Simulation summary

* intermetallic TiAu₃ (space group P4/mmm): HSE06 density of electronic states g(E) within roughly 0.2 eV on either side of the Fermi level 0.420 states/eV per atom, avg. Fermi velocity v_F 8.234 10⁵ m/s
* yttrium gold silicide (YAuSi) (space group P6₃mc): HSE06 density of electronic states g(E) within roughly 0.2 eV on either side of the Fermi level 0.364 states/eV per atom
* Pb₂SnGeP₄ (space group I-4), fixed Cd₂SnGeP₄ cell: HSE06 density of electronic states g(E) within roughly 0.2 eV on either side of the Fermi level 0.201 states/eV per atom
* intermetallic Mg₃Pd₂AuGa₃ (space group P-62m): OFR2 density of electronic states g(E) within roughly 0.2 eV on either side of the Fermi level 0.344 states/eV per atom
* intermetallic Ca₂Mg₃Zn (space group R-3m): AM05 density of electronic states g(E) within roughly 0.2 eV on either side of the Fermi level 0.670 states/eV per atom
* La2Ru3Fe (space group R-3m): PBEsol density of electronic states g(E) within roughly 0.2 eV on either side of the Fermi level 1.178 states/eV per atom, spin polarization around the Fermi energy -25.02 %, G_VRH 14.84 GPa, polycrystalline Young's modulus (Hill) 43.04 GPa, C11 171.6 GPa, C12 150.9 GPa
* molybdenum phosphide (space group I4₁md): TPSS density of electronic states g(E) within roughly 0.2 eV on either side of the Fermi level 0.594 states/eV per atom, avg. Fermi velocity v_F 4.063 10⁵ m/s
* Co4Ti3Ni (space group Im-3m): WC density of electronic states g(E) within roughly 0.2 eV on either side of the Fermi level 0.981 states/eV per atom, spin polarization around the Fermi energy -26.86 %, max. atomic spin moment m_s 0.335 μB